Simulation summary

| formula | system | functional | remark | result |
|---|---|---|---|---|
| free-standing Hf0.5Zr0.5O2 slab (parent phase: monoclinic P21/c, orientation: (001), cation layers: 6) | 2×1 lateral cell, Hf and Zr alternating plane by plane, bare surfaces, 2 Y on Hf sites and 1 O vacancy per 53 Å² cell, dopants in the middle layers | r²SCAN+rVV10 | not checked against measurements | solution energy (taking up bixbyite Y2O3 and giving off monoclinic HfO2) 0.553 eV per Y |
| a free-standing (001) film of 6 cation layers cut from antipolar orthorhombic (Pbca) ZrO2 | indexed on a 10.1 × 5.3 × 5.1 Å cell, bare, doped with 2 Y for Zr and 1 O vacancy per 53 Å² cell, dopants in the outermost cation layer | PBEsol on r²SCAN+rVV10 geometries | not checked against measurements; includes a lasting rearrangement of the host | solution energy (taking up bixbyite Y2O3 and giving off monoclinic ZrO2) -0.245 eV per Y; change on doping in the vacuum-level step (face near the dopants minus far face) -0.02 eV |
| free-standing rutile (P42/mnm) TiO2(110) slab with 6 cation layers | bare 2×1 supercell of 38 Å² with 2 Y substituting for Ti and 1 O vacancy, dopants in cation layer 2 from the surface | r²SCAN on r²SCAN+rVV10 geometries | not checked against measurements | solution energy (taking up bixbyite Y2O3 and giving off rutile TiO2) 0.562 eV per Y; change on doping in the vacuum-level step (face near the dopants minus far face) 0.25 eV |